DFT results

β-Si3N4 (P63/m), O on N's site next to interstitial H, on the N site with 3 Si neighbours at a mean 1.73 Å, net spin 0 μB at charge +2 and 1 μB at charge +1 by DD-r²SCAN (remark: one charge is never the lowest (negative U); the pair isn't bound at some charges; the carrier changes its orbital on the way; such barriers missed their lab check, and real ones can be far lower) → classical hole-capture energy barrier from the crossing of the configuration-coordinate curves, initial charge +1 1.85 eV, Marcus activation energy for hole capture by the defect in charge state +1 0.89 eV
α-aluminum oxide (R-3c), tungsten at an interstitial site (W_i), net spin 1 μB at charge +1 and 0 μB at charge 0 by DD-r²SCAN (remark: such barriers missed their lab check, and real ones can be far lower) → classical thermal barrier for electron capture from the 1D configuration-coordinate model, starting charge state +1 0.55 eV, electron capture barrier from Marcus theory (initial charge state +1) 0.52 eV